{"compound": "Pt9Zr2Sb", "space_group": "#123", "method": "r²SCAN", "heat of formation [eV/atom]": -0.8}
{"compound": "CuZrGeAs", "space_group": "#129", "method": "r²SCAN", "heat of formation [eV/atom]": -0.6}
{"compound": "RhMnYGe2", "space_group": "#119", "method": "r²SCAN", "heat of formation [eV/atom]": -0.8}
{"compound": "AuAgPdLa", "space_group": "#160", "method": "r²SCAN", "heat of formation [eV/atom]": -0.6}
{"compound": "AlPd2Sr2", "space_group": "#15", "method": "r²SCAN", "heat of formation [eV/atom]": -0.7}
{"compound": "Y6MgZn5", "space_group": "Immm", "method": "r²SCAN", "heat of formation [eV/atom]": -0.3}
{"compound": "Mn3O4F2", "space_group": "#8", "method": "r2SCAN+U", "heat of formation [eV/atom]": -2.2}
{"compound": "Ir3FeCa2Ge4", "space_group": "#115", "method": "r²SCAN", "heat of formation [eV/atom]": -0.6}
{"compound": "RhMgCa2O6", "space_group": "#14", "method": "r²SCAN", "heat of formation [eV/atom]": -2.2}
{"compound": "ZrK2Ge2O6", "space_group": "#12", "method": "r²SCAN", "heat of formation [eV/atom]": -2.3}
{"compound": "Li2PrIrH8", "space_group": "P-3m1", "method": "r²SCAN", "heat of formation [eV/atom]": -0.6}
{"compound": "AtCl3", "space_group": "#36", "method": "r2SCAN+rVV10", "heat of formation [eV/atom]": -0.5}
{"compound": "GaIrLaCa", "space_group": "#38", "method": "r²SCAN", "heat of formation [eV/atom]": -0.7}
{"compound": "La4O2Se3", "space_group": "C2/m", "method": "r²SCAN", "heat of formation [eV/atom]": -2.8}
{"compound": "Sn3Rh4Mg", "space_group": "#139", "method": "r²SCAN", "heat of formation [eV/atom]": -0.5}
{"compound": "ZnAuLa", "space_group": "#62", "method": "r²SCAN", "heat of formation [eV/atom]": -0.7}